Computed values

According to strained cells' levels (r2SCAN, without spin-orbit coupling), Cu2ZnSiTeS3 [Cm] has a DP constant for holes of 1.8 eV.